{"compound": "amorphous SiO2 surface model (OH coverage = 4.1 nm⁻²)", "system": "band of the Si-O stretch of OH bonded to Si (mixed with the motion of the slab's own bonds; bend of OH bonded to Si; one mode per cell) at the reacting site after the step O-H* + O-SiCl3* → (O)2SiCl2* + HCl (earlier: SiCl4 binds at O-H and loses Cl as HCl), simulation cell of 1.5 nm²", "method": "r2SCAN+rVV10", "remark": "one small patch, and a learned potential made the glass; the product may have lower forms", "average length of the stretching bonds [Å]": 1.600, "Cartesian interatomic force constant along the bond [eV/Å²]": 31.3, "participation of the named motion in the band [%]": 49}
{"compound": "CH3CH(CH3)CH3* → CH3C(CH3)CH3* + H* on the Si-terminated tetragonal WSi2(112) surface", "method": "harmonic transition-state theory on r2SCAN+rVV10//rev-vdW-DF2", "remark": "the same calculation in rev-vdW-DF2 missed its lab check on barriers", "decadic logarithm of the forward rate coefficient in s⁻¹ at 200 °C": -0.7, "decadic logarithm of the forward rate coefficient in s⁻¹ at 300 °C": 1.5, "decadic logarithm of the forward rate coefficient in s⁻¹ at 400 °C": 3.1, "log10(k_rev/s⁻¹) at 300 °C, per site at unit coverages": -6.8, "log10 of the reaction probability per incident gas molecule at 300 °C": -10.5}
{"compound": "zinc-blende AlAs", "space_group": "F-43m", "system": "interstitial Ta", "method": "r²SCAN", "Bader charge of the Ta atom in charge state +2 [e]": 0.59, "Bader charge of the Ta atom in charge state +1 [e]": 0.23, "Bader charge of the Ta atom in charge state 0 [e]": -0.09}
{"compound": "CH2C(O)CHCHCHCHCH* → CH2C(O)CHCHCH* + C2H2* on Mo(110)", "method": "r2SCAN+rVV10//rev-vdW-DF2", "remark": "not checked against measurements", "reaction energy for separately adsorbed reactants and products [eV]": -1.04}
{"compound": "Sn(NMe2)4 adsorbed on 4H-SiC(0001), with one OH on each top Si atom", "system": "molecular adsorption, coverage 1.02 nm⁻²", "method": "ωB97M-V//r2SCAN+rVV10", "remark": "not checked against measurements; an idealized termination", "adsorption energy, negative when adsorption is favourable [eV]": -0.97}
{"compound": "the reaction SiHOH* → SiOH* + H* on Ru(10-11)", "method": "rev-vdW-DF2", "remark": "this method missed its lab check", "forward barrier E_a,fwd, referenced to the adsorbed reactant [eV]": 0.02}
{"compound": "the gas-phase dissociative electron attachment e⁻ + GeFI3 → GeFI2 + I⁻", "method": "CCSD(T)//ωB97X-D3(BJ)", "remark": "not checked against measurements", "thermodynamic threshold energy at 0 K [eV]": -0.54}
{"compound": "amorphous Si3N4, surface groups: 4.3 NH2/nm² + 4.3 NH/nm²", "system": "Hf(NO3)4 adsorbed, supercell area of 1.16 nm²", "method": "transition-state theory on rev-vdW-DF2//r2SCAN+rVV10", "remark": "not checked against measurements; one patch of a glass that a learned potential made; the slab has a lower form", "Arrhenius desorption activation energy of the intact molecule at 250 °C [eV]": 1.46, "log10 k_des (k_des in s⁻¹) for desorption of the intact molecule at 150 °C": 2.2, "log10 k_des (k_des in s⁻¹) for desorption of the intact molecule at 250 °C": 5.5, "log10 k_des (k_des in s⁻¹) for desorption of the intact molecule at 350 °C": 7.8, "log10 k_des (k_des in s⁻¹) for desorption of the intact molecule at 450 °C": 9.4}
{"compound": "wurtzite GaN", "space_group": "P63mc", "system": "Al on Ga's site next to a vacancy of Ga, charge -2, spin 1/2, about C1 symmetry, nucleus: Al with 4 N at 1.80 to 1.92 Å, part of the defect, 3.88 Å from the atom with the most spin", "method": "DD-PBE0 on HSE06 geometries", "remark": "the isotropic part lacks core polarization", "isotropic hyperfine parameter a for ²⁷Al [MHz]": -1.16, "axial hyperfine coupling constant b of ²⁷Al with A∥ = a + 2b [MHz]": 0.29}
{"compound": "Si22C22O33H66 model of organosilicate glass (SiCOH) with a methyl-to-silicon ratio of 1", "system": "one Ne atom, at one supercell's bottleneck, with a closest Ne–H contact of 2.37 Å and its centre 1.44 Å from the nearest atom of the empty host", "method": "PBE0-D3(BJ) on r2SCAN+rVV10 geometries", "remark": "not checked against measurements; the glass is a bond-switching model", "gas permeation barrier, taken as the maximum insertion energy along the easiest path through the glass with respect to the free gas [eV]": 0.30, "E_TS − E_min for diffusion (TS: highest point of the easiest path through the glass, min: lowest-energy site) [eV]": 0.36}
{"compound": "PtS2/PtS2 bilayer in AbC CbA registry with the top layer rotated in plane by 180°", "system": "P = 2 GPa along the layer normal, ABC notation starting at the bottom, uppercase for anion sites", "method": "rev-vdW-DF2", "remark": "not checked against measurements; sensitive to the choice of valence shells", "relative energy (enthalpy) vs. AbC AcB stacking [meV per unit cell]": 219.34, "interlayer spacing d (between the facing atomic planes) [Å]": 3.378}
{"compound": "1H-MoSe2 monolayer, free-standing, with one top-side Se point vacancy and one Ti atom", "system": "adsorption geometry, approach from the underside", "method": "r2SCAN+rVV10", "Bader charge of Ti [e]": 1.23, "Hirshfeld spin moment of Ti [μB]": 1.88, "total spin moment of the cell [μB]": 4, "shortest Ti-Se distance [Å]": 2.50, "shortest Ti-Mo distance [Å]": 3.09}